Simulation summary

Calculations on a bilayer of GaSe-type In2SSe (S-In-In-Se from the bottom) sliding from AbbA BccB to AbbA CaaC stacking (bottom-up stacking notation, uppercase anions) with LDA (remark: not checked against measurements; the LDA lacks long-range dispersion) yield an interlayer binding energy (in AbbA BccB stacking) of 10.03 meV/Å².

Calculations on a lone Zn adatom on stepped Cu(111) at the B step (triangular microfacet) with r2SCAN+rVV10 (remark: this method missed its lab check on barriers) yield a migration barrier on the upper terrace, by hopping of 0.050 eV, a diffusion barrier for hopping along the lower step edge of 0.308 eV, a step-down diffusion barrier via the hopping mechanism, relative to the upper-edge site of 0.281 eV, an Ehrlich–Schwoebel barrier for hopping (step-descent saddle energy minus terrace saddle energy) of 0.225 eV, a step-descent barrier by exchange, from the upper step edge of 0.207 eV and a Schwoebel barrier for exchange at the step edge (descent saddle less terrace saddle) of 0.151 eV.

Calculations on an O atom (bonded to 1 In, 1 Ga and 2 Zn; 3.62 Å from the defect) at an O vacancy holding one H (charge -1; as H on metal; the missing O was bonded to 1 In and 3 Zn; nearest metals In at 1.6 Å, Zn at 2.0 Å, Zn at 2.0 Å, Zn at 2.2 Å and Zn at 3.1 Å) in amorphous oxide with a metal composition of In:Ga:Zn = 2:1:3 with r2SCAN (remark: not checked against measurements; a learned potential made the glass; it may ionize in a larger cell; metals trap two of the electrons, and in HSE06 such forms are almost never as stable as charge +1; without the cell's charged background, about 0.2 eV higher per unit of positive charge; with the core hole its sign may differ) yield an O 1s binding energy shift without final-state effects, relative to the O average in the defect-free film of -0.74 eV and a defect-induced initial-state shift in the O 1s binding energy of the same atom of -0.06 eV.

With PBEsol ΔSCF on r2SCAN geometries, we obtain for a Ga dopant on a Ti site next to the H interstitial in rutile titanium(IV) oxide (space group No. 136) (charge 0, atom: Ga with 6 O at 1.94 to 2.03 Å, part of the defect) (remark: such values missed their lab check, which had only other elements) a Ga 2p core-level binding energy shift relative to substitutional Ga on the Ti site in charge state -1 of 0.06 eV.

With DD-PBE0 on HSE06 geometries, we obtain for a Sn dopant on an Al site in aluminium nitride (AlN) (charge 0, spin 1/2, about Cs symmetry, nucleus: Sn with 4 N at 2.10 to 2.16 Å, part of the defect and with the most spin) (remark: this charge is never the stable one) a N↑ − N↓ in the atom's Voronoi cell of 0.261 electrons.

With r2SCAN+rVV10, we obtain for a shorted FeCAP made of (001)-oriented Pca21 Hf₀.₅Zr₀.₅O₂ and (111)-oriented, titanium-terminated TiN electrodes (8 cation planes thick, ordered alloy, rock-salt TiN strained to fit the film, single domain, polarization counted from cubic fluorite, with Sn in place of all the outermost cations at its top interface, polarized away from the top interface) (remark: not checked against measurements; an interface reacted; the film became distorted at an interface) a mid-film out-of-plane polarization as a fraction of the bulk value of 52 %.

With HSE06, we obtain for a C dopant on an O site next to a La dopant on a Hf site in m-hafnium(IV) oxide (oxygen site having 3 hafnium neighbours, mean distance 2.08 Å, excess of spin-up over spin-down worth 2 μB at charge +1 and 1 μB at charge 0, charge 0 relaxed to a metastable form) (remark: it has rearranged away from the named sites; one charge is never the lowest (negative U); the host also self-traps holes; such energies were too low in their lab check) an Eem^vert (h⁺ capture, initial q = 0) of 1.81 eV and a vertical optical ionization energy, hole to the valence band, initial charge state +1 of 4.14 eV.

With RPBE//rev-vdW-DF2, we obtain for the reaction Ir(Cp)* → Ir* + (Cp)* on Ir(100) (remark: this method puts whole depositions too far uphill) a surface reaction energy ΔE, each adsorbate in its own cell of 0.44 eV.

Calculations on the aqueous oxidation of the Ge-Si bond of GeH(SiH3)2-SiH3 (a cluster model of SiGe) by H2O2 with HF (3 further explicit waters, etchant at 1 mol/L, its parts already together, multistep oxidation) with ωB97M-V/SMD//B3LYP-D4 (remark: this method missed its lab check; ωB97M-V's barriers for Ge and SiGe are far above those from measured etch rates) yield a Δ‡G at 25 °C (greatest increase from the reactants or any preceding local minimum) of 126.3 kJ/mol and a common logarithm of the transition-state theory (TST) rate per bond per second with 1 molar pre-associated etchant at 25 °C of -9.3.

Calculations on an Al dopant on a Si site next to a P dopant on a Si site in zircon-type hafnium(IV) silicate (charge +1, spin 1/2, about Cs symmetry, nucleus: Si with 4 O at 1.63 Å, 3.31 Å from the atom with the most spin) with HSE06 (remark: the isotropic part lacks core polarization) yield a weakest principal silicon-29 hyperfine coupling of 0.88 MHz, a ²⁹Si A-tensor principal component of second-largest magnitude of 1.75 MHz and a largest-magnitude principal component of A(²⁹Si) of 1.96 MHz.

With r2SCAN+rVV10, we obtain for the band of the O-H stretch of weakly hydrogen-bonded OH bonded to Si (the higher in wavenumber of 2 such; 2 modes per cell) at the reacting site before the step O-SiMe3* + ZrCl4 → O-ZrCl3* + SiMe3Cl (earlier: SiMe3(NMe2) binds at O-H and loses NMe2 as HNMe2) on α-cristobalite SiO₂(101) surface with 4.9 single silanol groups per nm² (supercell cross-section 1.6 nm²) (remark: such values missed their lab check in r2SCAN+rVV10) an ω_harm (lowest mode of the band) of 3742 1/cm and a highest harmonic frequency in the band of 3760 1/cm.

Calculations on the reaction Si-O + H2 → Si-H + H-O of one molecule with one Si-O bond in amorphous SiO_x (x = 1.75) in a supercell of composition Si₄₀O₇₀ (lowest of all such bonds tested) with r2SCAN+rVV10 (remark: this method missed its lab check on reaction energies; the glass is a bond-switching model) yield a ΔE_rxn (vs. free molecule + empty glass, negative = favourable) of 0.39 eV.

Calculations on an O atom (bonded to 3 Ga; 3.16 Å from the defect) at an O vacancy holding one H (charge +1; as H on metal; the missing O was bonded to 3 Ga; nearest metals Ga at 2.0 Å, Ga at 2.1 Å, Ga at 2.2 Å, In at 3.5 Å and In at 3.7 Å) in amorphous In-Ga oxide (In:Ga = 1:5) with r2SCAN (remark: such values missed their lab check; a learned potential made the glass) yield a C_Q(¹⁷O) of 5.49 MHz and an asymmetry ηQ of the quadrupole coupling tensor of 0.67.

Calculations on the Mo(110)/wz-Al₀.₆₇Sc₀.₃₃N(0001)/Mo(110) heterostructure under short-circuit conditions (8 cation planes thick, ordered alloy with zigzag chains of the rarer cation, bcc Mo strained to fit the film, abrupt single-domain model, with 1/3 H added for each outermost cation at its top interface, polarized away from the top interface, at the interface that the polarization points toward) with r2SCAN+rVV10 (remark: not checked against measurements) yield an areal density of Sc(film)–Mo(electrode) contacts of 16.9 per nm², a minimum d(Sc–Mo) across the interface (film Sc, electrode Mo) of 2.78 Å and an average Sc(film)–Mo(electrode) contact distance of 3.47 Å.

With r2SCAN+rVV10, we obtain for Gd- and F-doped o-HfO₂ (Pca2₁), Gd on 12.5% of cation sites and F on 6.25% of anion sites (zero stress, single Hf₂₈Gd₄O₆₀F₄ SQS, homogeneous polarization switching via the tetragonal phase) (remark: 4f levels left out) a transition-state cell volume normalized per cation site of 34.15 Å³ and a calculated bandgap energy (at the transition state) of 5.08 eV.

With r2SCAN+rVV10, we obtain for the reaction As-Se + NH3 → As-NH2 + H-Se of one molecule with one As-Se bond in amorphous As2Se3 (at one 2.43 Å bond picked for a low transition state and for a low product, with the attacked As bonded to 3 Se, and the leaving Se to 2 As at an angle of 91° to the bond, at the transition state) (remark: a learned potential made the glass) a Bader charge on As at the site of attack of 0.84 e, a Bader charge q(Se) of the leaving atom of -0.35 e, a Bader charge of the nitrogen from the molecule of -1.29 e and a net atomic charge of the transferred H from Bader analysis of 0.21 e.